First-principles data

According to HSE06, the fluorine-vacancy pair (F_O–V_Si) in low quartz (SiO2) (charge -2, spin 1/2, about C1 symmetry, nucleus: O with 1 Si at 1.58 Å, 2.29 Å from the atom with the most spin) (remark: HSE06, which gave the structure, may spread the hole too far) has a principal ¹⁷O hyperfine value (smallest in size) of -70.9 MHz, a principal ¹⁷O hyperfine value (middle in size) of -71.6 MHz, a principal ¹⁷O hyperfine value (largest in size) of -219 MHz and a core-polarization part of the isotropic ¹⁷O hyperfine coupling of 40.7 MHz. According to HSE06, Fe on Hf's site in monoclinic HfO2 (space group P21/c) (charge 0, spin 2, about C1 symmetry, nucleus: O with 3 Hf at 2.09 to 2.19 Å and 1 Fe at 2.26 Å, 2.26 Å from the atom with the most spin) (remark: the ground state is unsure) has a principal ¹⁷O hyperfine value (smallest in size) of -7.51 MHz, a principal ¹⁷O hyperfine value (middle in size) of -7.83 MHz, a principal ¹⁷O hyperfine value (largest in size) of -16.8 MHz and a core-polarization part of the isotropic ¹⁷O hyperfine coupling of 1.97 MHz. At the HSE06 level, a magnesium-for-zirconium substitution (Mg_Zr) in monoclinic ZrO2 (space group P21/c, #14) (charge -1, spin 1/2, about C1 symmetry, nucleus: O with 3 Zr at 2.03 to 2.18 Å, 2.87 Å from the atom with the most spin) (remark: this charge is never the stable one) shows a principal ¹⁷O hyperfine value (smallest in size) of 0.01 MHz, a principal ¹⁷O hyperfine value (middle in size) of 0.36 MHz, a principal ¹⁷O hyperfine value (largest in size) of -16.1 MHz and a core-polarization part of the isotropic ¹⁷O hyperfine coupling of 4.48 MHz. According to HSE06, a missing aluminum atom (V_Al) in theta-Al2O3 (space group C2/m, #12) (charge -2, spin 1/2, on the Al site with 4 O at a mean 1.77 Å, about Cs symmetry, nucleus: O with 2 Al at 1.89 to 1.90 Å, with the most spin) has a principal ¹⁷O hyperfine value (smallest in size) of 84.9 MHz, a principal ¹⁷O hyperfine value (middle in size) of 85.9 MHz, a principal ¹⁷O hyperfine value (largest in size) of -314 MHz and a core-polarization part of the isotropic ¹⁷O hyperfine coupling of 112 MHz.